DFT results

Crystal & Space group & Case & Method & DOS within ~0.4 eV of E_F [states/eV per atom] \\
\hline
L12 titanium trialuminide & Pm-3m & magnesium replacing aluminum (Mg_{Al}), site fraction 1/24 & r²SCAN+rVV10 & 0.508 \\
monoclinic Y6CoCu5 & C2/m & lithium replacing copper (Li_{Cu}) (site 2 of 3), site fraction 1/10 & DFT-HSE06 & 0.560 \\